bare ruthenium (0001) substrate, band of the bend of CH bonded to two C and Co (mixed with the C-C stretch of CH bonded to two C and Co; the highest in wavenumber of 6 such; 2 modes per cell) at the reacting site after the step CoCp(CO)2 → Co(C5H5)(CO)* + CO*, cell area 1.0 nm² by rev-vdW-DF2 (remark: such values missed their lab check in r2SCAN+rVV10; the product may have lower forms) => intensity-weighted ⟨ν̃_harm⟩ 1400 cm⁻¹
zinc-blende InP, pair made of P-site O and In-site Si, charge +1, spin 1/2, about Cs symmetry, nucleus: O with 1 Si at 1.62 Å and 1 In at 2.27 Å, part of the defect, 3.2 Å from the atom with the most spin by DFT-HSE06 (remark: this charge is never the stable one) => atomic p spin population ρp (PAW sphere) 0.019 electrons
Mo3Si in Pm-3n, Ni migration by the interstitial mechanism by DFT-r2SCAN (remark: not checked against measurements) => migration barrier in all three dimensions 0.52 eV, highest saddle-point energy along the Ni diffusion path relative to bulk Ni 5.24 eV
zinc-blende GaP in F-43m, Ga-site Re, net magnetization 1 μB (q = +1), 0 μB (q = 0) by HISS => offset ΔQ of the potential energy curve minima for charge states +1 and 0 1.03 amu^½ Å, maximum atomic displacement between charge states +1 and 0 0.04 Å
two-step thermal ALD of Cu on Cu(111), with a [CuCl]3 dose followed by a SiH(CH3)3 dose, doses: 10 Pa for 2 s then 100 Pa for 10 s, with 5 s purges by a mean-field microkinetic model on rev-vdW-DF2 (worse than guessing on published processes) (remark: this model missed its lab check; growth may be false or begin too cold, as the functionals may put it too far downhill; the film may be impure; near this end, growth counts as unlimited only by its amount, and may be saturated) => ALD process window, max. temperature (50–400 °C scanned) 375 °C
tetragonal GeO2, Ge-site Fe, charge +1, spin 3/2, about D2h symmetry, nucleus: O with 1 Fe at 1.84 Å and 2 Ge at 1.90 to 1.97 Å, 1.84 Å from the atom with the most spin, mean of 4 alike by DD-PBE0 on HSE06 geometries => ¹⁷O hyperfine coupling (Axx + Ayy + Azz)/3 -5.55 MHz, ¹⁷O dipolar hyperfine coupling T (A∥ = a_iso + 2T) -6.11 MHz, electric quadrupole interaction constant eQV_zz/h of O-17 7.78 MHz, net spin within the atom's Voronoi cell 0.037 electrons
TiC in Fm-3m, O at an interstitial site, minimum-energy configuration, O_C plus kicked-out C, O coordination 6 Ti + 1 C, off-lattice host C by DFT-r2SCAN => smallest ħω of the three localized O modes in a rigid host lattice 49 meV, ħω_2 of O in the frozen host (ω1 ≤ ω2 ≤ ω3) 49 meV, ħω_max of the three O modes (fixed host) 56 meV
gas-phase conversion of SiF4 to SiF3OC(CH3)(O) via protonolysis by CH3C(O)OH with release of HF by PW6B95-D3(BJ)//ωB97X-D3(BJ) => reaction enthalpy ΔHr (298 K) 50.8 kJ/mol
the reaction N2H4* + F* → NH2NH* + HF* on Pt(111) by r2SCAN+rVV10//rev-vdW-DF2 (remark: the same calculation in rev-vdW-DF2 missed its lab check; a lower minimum lies just before the saddle; the top lies below the separated reactants or products) => activation energy relative to the separately adsorbed reactants -0.50 eV
monoclinic ZrO2 in P2_1/c, Zr-site Sr, overall spin moment 0 μB when the defect charge is 0, 1 μB when it is -1, metastable arrangement when it is 0 by DD-r2SCAN (remark: a lower electronic state was found; one charge is never the lowest (negative U); from an extrapolated curve; such barriers missed their lab check, and real ones can be far lower) => ΔEb for electron capture, q = 0 (classical, from potential energy curves along the configuration coordinate) 0.00 eV, ΔEb for e⁻ capture (Marcus), initial charge state 0 0.12 eV
Co diffusion along the Σ5 (310)[001] symmetric tilt grain boundary in bcc Nb by DFT-r2SCAN (remark: this method missed its lab check; metastable, as the host can rebuild around the defect) => ΔE_seg (reference: most stable solute site in bulk Nb, negative = segregation favored) -0.11 eV
ordered Mg0.125Zn0.875Se in F-43m, Se-site C, ordered alloy, 16e site, first shell of 3 Zn and 1 Mg atoms, mean neighbour distance 2.47 Å by DD-RSH-CAM => max. stable charge state q 2 e, lowest stable net charge -2 e